Simulation summary

[Pt(OH)4]2- (solvent: water), square-planar geometry, singlet state
functional: ωB97M-V/SMD//B3LYP-D4 with no outer waters
highest occupied orbital eigenvalue εH: -7.567 eV
LUMO energy (may be a diffuse state): 1.099 eV
continuum solvation energy: -948.4 kJ mol⁻¹
μ about the COM: 0.08 D

gas-phase silylation reaction IrCl(CO)3 + Si2H6 → Ir(SiH3)(CO)3 + SiH3Cl
functional: PW6B95-D3(BJ)//ωB97X-D3(BJ)
remark: not checked against measurements
298 K reaction enthalpy: -54.2 kJ mol⁻¹

B-Nb2O5 (C2/c), interstitial P
functional: HSE
remark: a lower state may be missing; the host's gap is unsure; a less sure level; this method missed its lab check
charge-state transition level (+4/+2) referenced to the VBM: 3.73 eV
charge-state transition level (+4/+2) under the CBM: 0.44 eV

amorphous In-Ga-Zn-O (In:Ga:Zn = 5:1:3), In atom (bonded to 6 O; 3.41 Å from the defect) at an O vacancy holding one H (charge -1; as H on metal; the missing O was bonded to 3 In and 1 Zn; nearest metals In at 1.7 Å, Zn at 2.1 Å, In at 2.5 Å, In at 2.6 Å and In at 3.4 Å)
functional: r²SCAN
remark: such values missed their lab check, which had only other elements; a learned potential made the glass; it may ionize in a larger cell; metals trap two of the electrons, and in HSE06 such forms are almost never as stable as charge +1
C_Q(¹¹⁵In): -273 MHz
asymmetry parameter η of the electric field gradient tensor: 0.20

Fe_Mo-V_S defect pair in a free-standing 2H-MoS2 monolayer
functional: HSE
remark: such sites, shapes and spins missed their lab check
distance from Fe to the nearest S atom, charge state q = +1: 2.25 Å
net atomic charge of Fe from Bader analysis, charge state +1: 0.86 e
net spin magnetic moment (q = 0): 2 Bohr magnetons
distance from Fe to the nearest S atom, charge state q = 0: 2.25 Å
net atomic charge of Fe from Bader analysis, charge state 0: 0.87 e
distance from Fe to the nearest S atom, charge state q = -1: 2.24 Å

wurtzite Al0.83Sc0.17N containing 12.5 at.% lanthanum relative to total cations, 0 GPa, Al34Sc8La6N48 quasirandom supercell, single configuration
functional: GGA-PBEsol
ε⊥(0) relative to c at fixed strain: 12.00
c-axis static dielectric constant, strain-clamped: 15.69

Ru_Mo in Mo3Si(110) (Si-terminated, site depth 4.1 Å)
functional: r²SCAN+rVV10 on rescaled rev-vdW-DF2 geometries
remark: the same calculation in rev-vdW-DF2 missed its lab check on pure metals
reaction energy ΔE for host + Ru(s) → Ru-substituted host + Mo(s): 0.47 eV

hydroxylated (001) surface of anatase TiO2, bearing 4.7 terminal OH groups per square nanometre, reaction O-H* + SiCl4 → O-SiCl3* + HCl (first ligand exchange), A = 1.28 nm² per surface cell
functional: RPBE//r²SCAN+rVV10
remark: r2SCAN+rVV10 missed its lab check on barriers; a lower path may exist; the saddle covers only part of the step
ΔE‡ measured from the infinitely separated reactants: 1.30 eV
Ea,rev (from adsorbed products): 1.29 eV

dimer-reconstructed clean (100) surface of silicon, p(2×2) with buckled dimers, etch step CHF3(g) → CHF2 (on 1 Si) + F (on 1 Si) (CHF3 breaking its C-F bond), surface area of 1.18 nm² per cell
functional: rev-vdW-DF2//r²SCAN+rVV10
remark: not checked against measurements
barrier height measured from the adsorbed state: 0.54 eV
relative energy of the transition state, with the separated reactants as zero: 0.32 eV
reverse reaction barrier: 2.81 eV
Ea,overall (largest rise from any state to a later one): 0.54 eV

Ir(111), with a quarter layer of O in fcc hollows (2×2), N atom (bonded to 2 C and Hf; N-C 1.45 Å, N-Hf 2.09 Å) of intact adsorbed HfCp(NMe2)3, coverage 0.98 per nm²
functional: r²SCAN on r²SCAN+rVV10 geometries
remark: the hole is probably overscreened in this small cell; a charge-transfer final state, so the main line may lie higher
Bader charge of N with the core hole (hole charge included): -1.18 e
gain in QTAIM electron population of the adsorbate due to the core hole (exaggerates the charge transfer): 0.67

pair of neutral Mg and Ag atoms in vacuum, lowest electronic state found, head-on collision, vs. center-of-mass energy
functional: scalar-relativistic LDA
remark: not checked against measurements
distance of closest approach at 1 eV: 1.864 Å
distance of closest approach at 3 eV: 1.723 Å
distance of closest approach at 10 eV: 1.493 Å
distance of closest approach at 30 eV: 1.253 Å
distance of closest approach at 100 eV: 0.991 Å
distance of closest approach at 300 eV: 0.745 Å

amorphous InGaZnO4, O atom (bonded to 1 In, 1 Ga and 1 Zn; 3.46 Å from the defect) at an O vacancy (charge 0; the missing O was bonded to 2 Ga and 1 Zn; nearest metals Ga at 1.6 Å, Zn at 1.6 Å, Ga at 1.7 Å, Zn at 3.1 Å and In at 3.3 Å)
functional: r²SCAN
remark: not checked against measurements; a learned potential made the glass; with the core hole its sign may differ
initial-state O 1s binding energy relative to the average for oxygen in the defect-free film: -0.11 eV
initial-state ΔBE(O 1s) vs. the same atom without the defect: -0.04 eV

N DB with two Si back bonds near the Si3N4/(001) Si interface, 4.1 Å into the amorphous Si3N4 from interface 2, total charge 0, reaction: N• + H2 → N-H + H
functional: HSE
remark: one path at one site in one model; the start was held apart, and is no minimum; the H2 is bound to the site; the released atom ends up bonded, not free; a carrier stays in the bands, so the reacting atoms have another charge; not checked against measurements
reaction energy: -0.89 eV

gallium zinc oxide (amorphous, 5 Ga per 1 Zn), O atom (bonded to 3 Ga; 2.94 Å from the defect) at interstitial H (charge +1; as a hydroxyl; nearest metals Ga at 2.4 Å, Zn at 2.4 Å, Ga at 2.6 Å, Ga at 3.1 Å and Ga at 3.2 Å)
functional: r²SCAN
remark: such values missed their lab check; a learned potential made the glass
¹⁷O C_Q: 5.57 MHz
asymmetry parameter η of the electric field gradient tensor: 0.28

gaseous GaMe2(NHMe)
functional: PBE0-D3(BJ)
molecular dipole moment: 0.18 D
energy of the highest-lying occupied molecular orbital: -6.37 eV
theoretical energy difference between the LUMO and the HOMO: 6.03 eV
ZPE correction to the electronic energy: 329.7 kJ mol⁻¹
absolute entropy at 298 K (standard state): 393 J/(mol K)
harmonic frequency of the mode with the highest IR intensity: 2995 cm^-1

B-tantalum pentoxide, potassium replacing tantalum (K_Ta)
functional: r²SCAN
remark: this charge state isn't settled
shortest K–O separation, defect charge +4: 2.51 Å
potassium displacement from the lattice site in the +4 charge state: 0.98 Å
shortest K–O separation, defect charge +1: 2.45 Å
potassium displacement from the lattice site in the +1 charge state: 1.26 Å
shortest K–O separation, defect charge -1: 2.45 Å
potassium displacement from the lattice site in the -1 charge state: 0.99 Å

migration of the C atom deeper into TaSi2 at its Si-terminated (10-12) surface, carbon coverage 1.0 nm⁻², from the most favorable site on the surface to the most favorable one at most 2.15 Å beneath it
functional: BEEF-vdW + harmonic transition-state theory on rescaled rev-vdW-DF2 geometries and vibrations
remark: not checked against measurements
log₁₀ rate constant (s⁻¹) at 200 °C: 2.4
log₁₀ rate constant (s⁻¹) at 300 °C: 4.3
log₁₀ rate constant (s⁻¹) at 400 °C: 5.6

gas-phase EI fragmentation PO2Cl + e⁻ → [PO2]⁺ + Cl + 2e⁻
functional: PBE0-D3(BJ)//ωB97X-D3(BJ)
remark: not checked against measurements
thermodynamic energy threshold E_thr at 0 K: 14.40 eV

butanal adsorbed on Mo(110), with half a layer of O in threefold hollows (2×1), molecularly adsorbed at 0.89 per nm²
functional: r²SCAN+rVV10
surface deformation energy: 0.22 eV
adsorbate preparation energy: 2.07 eV
interaction energy of the deformed adsorbate and surface: -3.98 eV
dispersion component of the adsorption energy from the nonlocal correlation functional: -0.50 eV

pair of neutral Cd and I atoms in vacuum, pair potential normalized to the Coulomb repulsion of the bare nuclei, lowest electronic state obtained
functional: scalar-relativistic r²SCAN
remark: not checked against measurements
screening function φ(2.4 Å): -7.02e-05
screening function φ(2.6 Å): -0.000103

hydroxylated ZrO2(-111) in the monoclinic phase, with 4.5 bridging OH/nm², reaction O-H* + Ru(EtCp)(NC4H4) → O-Ru(NC4H4)* + EtCpH (Ru(EtCp)(NC4H4) = (ethylcyclopentadienyl)(pyrrolyl)ruthenium), A = 1.33 nm² per cell
functional: optB88-vdW//r²SCAN+rVV10
remark: not checked against measurements
energy of the adsorbed products relative to the separated reactants: -0.20 eV
overall reaction energy, separated reactants to separated products: 1.44 eV
ΔE_rxn (separated reactants → separated products, surface annealed): 0.93 eV
energy required to desorb the gaseous product: 1.64 eV

monoclinic (P21/c) Hf0.5Zr0.5O2 with Ca on 3.12% of the cation sites, compensating vacancies on 1.56% of the O sites and uncompensated vacancies on 1.56% of the O sites, stress-free, one quasi-random Zr16Hf15CaO62 cell
functional: HSE06 on r²SCAN+rVV10 geometries
remark: not checked against measurements
ΔE vs. Pca2_1: -51.7 meV per formula unit

bare Cu(111) surface, Ru atom (in O3Ru; bonded to 3 O, and to 2 Cu of the surface) of the adsorbed product of the step RuO4 → RuO3* + O*, adsorbate coverage of 1.14 per nm²
functional: PBEsol ΔSCF on r²SCAN+rVV10 geometries
remark: not checked against measurements; the product may have lower forms; less sure for a transition metal in a compound
Ru 3d5/2 binding energy shift relative to Ru bonded to 4 O in gas-phase RuO4, with the work function of the adsorbate-free surface added: -8.81 eV

NH2/NH-terminated a-Si3N4 (4.3 and 4.3 groups/nm², respectively) following N–H* + MoF6(g) → N–MoF5* + HF(g), reaction MoF5* + H2 → MoHF4* + HF, A = 1.16 nm² per cell
functional: r²SCAN+rVV10
remark: not checked against measurements; its edge-sharing tetrahedra may be unusually reactive; one patch of a glass that a learned potential made; the precursor's own reaction is doubtful; the slab has a lower form
energy of the adsorbed products relative to the separated reactants: 0.80 eV
overall reaction energy, separated reactants to separated products: 1.52 eV
ΔE_rxn (separated reactants → separated products, surface annealed): 1.02 eV
energy required to desorb the gaseous product: 0.72 eV

t-phase ZrO2 (space group P42/nmc) with 3.12 cation% Ti, 0 GPa, Zr31TiO64 quasirandom supercell, single configuration
functional: r²SCAN+rVV10
remark: not checked against measurements
orientationally averaged ε∞: 5.14

atomic O adsorbed on Rh(111) precovered with 1.3 acac per nm², 1.57 nm² cell, acac: acetylacetonate
functional: rev-vdW-DF2
nearest surface Rh distance from adsorbate O: 2.00 Å

gas-phase reaction Ru(C6H6)(cod) → Ru(C6H6) + cod, cod: 1,5-cyclooctadiene
functional: CCSD(T)//PBE0-D3(BJ)
remark: not checked against measurements
enthalpy of bond dissociation at 298 K: 386.8 kJ mol⁻¹

Al(CH3)3Cl(ads) → Al(CH3)2Cl(ads) + CH3(ads) on Al-terminated theta-CuAl2(001)
functional: harmonic transition-state theory on RPBE//rev-vdW-DF2
remark: the saddle has no imaginary mode on a rigid slab; an earlier saddle may be higher
log₁₀ of the forward rate constant kf (s⁻¹) at 200 °C: 7.0
log₁₀ of the forward rate constant kf (s⁻¹) at 300 °C: 7.9
log₁₀ of the forward rate constant kf (s⁻¹) at 400 °C: 8.5
log10 of the site-normalized backward rate constant in s⁻¹ at unit coverages, 300 °C: 3.3

an isolated pair of neutral Ca and Os atoms, lowest electronic state found, head-on collision, by centre-of-mass energy
functional: scalar-relativistic MP2
remark: not checked against measurements; lacks spin-orbit coupling, which matters here; less sure, as one determinant describes the pair poorly
distance of closest approach at 1 eV: 1.837 Å

Ge(111) with a full layer of Cl, one on each top Ge atom, etch step (*Ge)2GeCl2 → the surface without it + GeCl2(g) (GeCl2 leaving; once the site has reacted with 1 HCl), surface area of 1.25 nm² per cell
functional: r²SCAN+rVV10
remark: this method missed its lab check on desorption; includes the strain of a crowded layer
reaction energy to the separated products: 1.30 eV
ΔE_des of the gaseous product: 0.52 eV

O_Bi in free-standing monolayer BiOCl
functional: r²SCAN+rVV10
remark: the carrier is lower when delocalised; one charge is never the lowest in HSE06 (negative U); such values missed their lab check
charge-state transition level (+1/0) referenced to the VBM: -0.36 eV
donor ionization energy (+1/0): 3.56 eV
vacuum-referenced (+1/0) charge transition level: -8.07 eV

a-SiO2 slab with 4.1 surface OH per nm², MoF6 adsorbed on a full inhibitor layer of butylphosphonic acid (bound by BuPO3H2 + OH* → PC4H10O3* + H2O; 3.4 per nm²), less one molecule per cell,, A = 1.45 nm² per cell
functional: transition-state theory on r²SCAN+rVV10
remark: not checked against measurements; one patch of a glass that a learned potential made; the slab has a lower form; with estimated vibrations
kB T² d ln k_des/dT for molecular desorption at 400 °C: 1.02 eV
log10 of the pre-exponential for desorption of the adsorbed molecule without reaction, in s⁻¹, at 400 °C: 18.0
log10 of the molecular desorption rate constant in s⁻¹ at 250 °C: 8.2
log10 of the molecular desorption rate constant in s⁻¹ at 400 °C: 10.4
log10 of the molecular desorption rate constant in s⁻¹ at 550 °C: 11.8